DFT results

## α-cristobalite SiO2(101) with 4.9 single silanols per nm², band of the Si-O stretch of OH bonded to Si (mixed with the motion of the slab's own bonds; bend of OH bonded to Si; the higher in wavenumber of 2 such; 2 modes per cell) at the reacting site before the step O-MoCl4* + SiH4 → O-MoHCl3* + SiH3Cl (earlier: MoCl5 binds at O-H and loses Cl as HCl), 1.6 nm² cell
GGA-PBEsol results
mean internuclear distance r of the bonds taking part in the stretch: 1.633 Å